Calculated properties

At the r2SCAN level, FeAsSe (space group Pmn2_1) shows a maximum integrated spin magnetization within an atomic sphere of 1.16 Bohr magnetons, an average spin splitting within 1 eV below the valence band maximum of 0.074 eV, an avg. spin splitting (CBM to CBM + 1 eV) of 0.078 eV, a maximum spin polarisation of the current of 8 % and a relative energy of the lowest-lying non-altermagnetic spin structure (lowest altermagnet taken as zero) of 4.9 meV per magnetic atom.

At the r²SCAN+U level, AgFe(SeO3)2 (space group Pna2_1) shows a maximum integrated spin magnetization within an atomic sphere of 4.01 Bohr magnetons, an average spin splitting within 1 eV below the valence band maximum of 0.006 eV, an avg. spin splitting (CBM to CBM + 1 eV) of 0.002 eV and a relative energy of the lowest-lying non-altermagnetic spin structure (lowest altermagnet taken as zero) of 3.7 meV per magnetic atom.

At the r²SCAN+U level, V3(P2O7)2 (space group P2_1/c) shows a maximum integrated spin magnetization within an atomic sphere of 1.95 Bohr magnetons, an average spin splitting within 1 eV below the valence band maximum of 0.001 eV, an avg. spin splitting (CBM to CBM + 1 eV) of 0.002 eV and a relative energy of the lowest-lying non-altermagnetic spin structure (lowest altermagnet taken as zero) of 2.1 meV per magnetic atom.

At the r2SCAN level, La2MnPt4Sn3 (space group P-4m2) shows a maximum integrated spin magnetization within an atomic sphere of 4.11 Bohr magnetons.

According to r²SCAN+U, Cr2O(PO4) (space group C2/c) has a maximum integrated spin magnetization within an atomic sphere of 3.05 Bohr magnetons, an average spin splitting within 1 eV below the valence band maximum of 0.035 eV, an avg. spin splitting (CBM to CBM + 1 eV) of 0.11 eV and a relative energy of the lowest-lying non-altermagnetic spin structure (lowest altermagnet taken as zero) of 4.3 meV per magnetic atom.

According to r2SCAN, CrTi4Se8 (space group C2/m) has a maximum integrated spin magnetization within an atomic sphere of 3.31 Bohr magnetons.

According to r2SCAN, MoCrMn4 (space group F-43m) has a maximum integrated spin magnetization within an atomic sphere of 3.06 Bohr magnetons.

According to r²SCAN+U, Ba3CuTa2O9 (space group C2/m) has a maximum integrated spin magnetization within an atomic sphere of 0.75 Bohr magnetons.

At the r²SCAN+U level, Co2P3O10 (space group C2/c) shows a maximum integrated spin magnetization within an atomic sphere of 2.76 Bohr magnetons, an average spin splitting within 1 eV below the valence band maximum of 0.017 eV, an avg. spin splitting (CBM to CBM + 1 eV) of 0.011 eV and a relative energy of the lowest-lying non-altermagnetic spin structure (lowest altermagnet taken as zero) of 0.0 meV per magnetic atom.

At the r2SCAN level, La2CoIr3P4 (space group P-4m2) shows a maximum integrated spin magnetization within an atomic sphere of 1.36 Bohr magnetons.

According to r2SCAN, FePd6Bi (space group P4/mmm) has a maximum integrated spin magnetization within an atomic sphere of 3.66 Bohr magnetons.

According to r²SCAN+rVV10, AmS2I2 (space group P-1) has a maximum integrated spin magnetization within an atomic sphere of 5.80 Bohr magnetons.

At the r2SCAN level, La4Fe3Al16 (space group P4/mmm) shows a maximum integrated spin magnetization within an atomic sphere of 2.22 Bohr magnetons.

According to r²SCAN+rVV10, CrSe3 (space group P2_1/m) has a maximum integrated spin magnetization within an atomic sphere of 2.52 Bohr magnetons.

At the r2SCAN level, CrMn2ZnN (space group P4/mmm) shows a maximum integrated spin magnetization within an atomic sphere of 3.15 Bohr magnetons.

According to r²SCAN+U, NiInPuO6 (space group P-31c) has a maximum integrated spin magnetization within an atomic sphere of 1.67 Bohr magnetons.